1. free-standing (100) slab of monoclinic (P21/c) ZrO2 with 6 cation layers, each surface carrying 3 added H2O per 28 Å²: r2SCAN+rVV10 (remark: not checked against measurements) spacing between cation layers 1 and 2 (counted from the surface, mean of both faces) 2.258 Å, spacing between cation layers 2 and 3 (counted from the surface, mean of both faces) 2.800 Å, spacing between cation layers 3 and 4 (counted from the surface, mean of both faces) 2.264 Å